First-principles data

When a neutral nitrogen monovacancy (VN) (site 2 of 3) in ordered Zr0.25Ti1.75N (Amm2) (24-atom simulation cell) is calculated with PBEsol, the electronic density of states near the Fermi level (within about 0.4 eV) is 0.645 states/eV per atom. When a neutral niobium monovacancy (VNb) in Ta2NbN3 (P-6) (36-atom simulation cell) is calculated with PBEsol, the electronic density of states near the Fermi level (within about 0.4 eV) is 0.198 states/eV per atom. We ran PBEsol on ordered Ta0.75Nb0.25C (Cmmm) and found that its electronic density of states near the Fermi level (within about 0.4 eV) is 0.317 states/eV per atom. We ran r2SCAN on neutral platinum on the silicon site (PtSi) (next to 2 Pt, 3 Si, 1 Ti and 4 Zr) in Zr2TiPtSi4 (Pm) (32-atom simulation cell) (remark: doubtful: the average over energy may be far from the value at the Fermi level itself, and can even change the other way) and found that its electronic density of states near the Fermi level (within about 0.4 eV) is 0.523 states/eV per atom. When Nb4Se7Te (P3m1) is calculated with PBE+D3(BJ) (remark: doubtful), the electronic density of states near the Fermi level (within about 0.4 eV) is 0.738 states/eV per atom. When LuCu5 (I-4m2) (under -2% of biaxial strain in the (001) plane) is calculated with WC, the electronic density of states near the Fermi level (within about 0.4 eV) is 0.461 states/eV per atom. When carbon-site boron (BC) (next to 1 Nb, 3 Ta and 2 Ti) in TiTa2NbC4 (P2/m) (doped with 12.5% boron) is calculated with r2SCAN, the electronic density of states near the Fermi level (within about 0.4 eV) is 0.298 states/eV per atom. When Si4GeC3 (P3m1) is calculated with GFN1-xTB (tight binding), the electronic density of states near the Fermi level (within about 0.4 eV) is 0.241 states/eV per atom. When PbSiGe2 (P-4m2) is calculated with LDA, the electronic density of states near the Fermi level (within about 0.4 eV) is 0.138 states/eV per atom. When ordered Ge0.125Sn0.875 (P-43m) is calculated with r2SCAN, the electronic density of states near the Fermi level (within about 0.4 eV) is 0.086 states/eV per atom. We ran PBEsol on molybdenum-site niobium (NbMo) (site 3 of 3) in Ta3Mo3Al2C4 (P3m1) (doped with 11.1% niobium) and found that its electronic density of states near the Fermi level (within about 0.4 eV) is 0.423 states/eV per atom. When a nanosheet of tantalum disulfide is calculated with r2SCAN (remark: doubtful), the electronic density of states near the Fermi level (within about 0.4 eV) is 0.604 states/eV per atom. When Sc6VTe2 (P-62m) is calculated with r2SCAN, the electronic density of states near the Fermi level (within about 0.4 eV) is 0.667 states/eV per atom. When MgAg2 (Cmcm) is calculated with PBEsol, the electronic density of states near the Fermi level (within about 0.4 eV) is 0.324 states/eV per atom. When a neutral niobium monovacancy (VNb) in NbMoSSe3 (P3m1) (24-atom simulation cell) is calculated with PBE+D3(BJ), the electronic density of states near the Fermi level (within about 0.4 eV) is 0.251 states/eV per atom. When Bi substituting for Sb in pyrite-type PtSb2 (Pa-3) (6.25% Bi) is calculated with PBE, the electronic density of states near the Fermi level (within about 0.4 eV) is 0.214 states/eV per atom. When TiVSi4 (F222) is calculated with revPBE, the electronic density of states near the Fermi level (within about 0.4 eV) is 0.352 states/eV per atom. When RuCoAl4 (I4/mmm) is calculated with PBE, the electronic density of states near the Fermi level (within about 0.4 eV) is 0.419 states/eV per atom and the ω_max(Γ) of the simulation cell is 446.6 cm^-1. When a neutral molybdenum monovacancy (VMo) (site 1 of 2) in ordered W0.5Mo0.5N (P3m1) (32-atom simulation cell) is calculated with LDA, the electronic density of states near the Fermi level (within about 0.4 eV) is 0.344 states/eV per atom. When Ti2Nb2C3N (I4/mmm) is calculated with r2SCAN, the electronic density of states near the Fermi level (within about 0.4 eV) is 0.314 states/eV per atom. When Cd2PbO4 (I4/mmm) is calculated with WC, the electronic density of states near the Fermi level (within about 0.4 eV) is 0.090 states/eV per atom. When LaRhGe3 (I4mm) is calculated with r2SCAN, the electronic density of states near the Fermi level (within about 0.4 eV) is 0.302 states/eV per atom. We ran PBE on CrWN2 (Pmm2) (remark: doubtful) and found that its electronic density of states near the Fermi level (within about 0.4 eV) is 0.665 states/eV per atom. We ran PBE+D3(BJ) on Si3C2 (R3m) and found that its electronic density of states near the Fermi level (within about 0.4 eV) is 0.145 states/eV per atom.